{"formula": "ordered Zr₀.₈Ti₀.₂Zn", "sg": "P4/mmm", "xc": "SevenNet-0 (machine-learned potential)", "second-order elastic constant C11 [GPa]": 94.36, "second-order elastic constant C12 [GPa]": 102.4, "second-order elastic constant C13 [GPa]": 105.8, "second-order elastic constant C33 [GPa]": 114.9, "second-order elastic constant C44 [GPa]": 28.40}
{"formula": "ZrSc2Pt3Hg3", "sg": "Amm2", "xc": "rev-vdW-DF2", "DOS near EF (about ±0.2 eV) [states/eV per atom]": 0.751}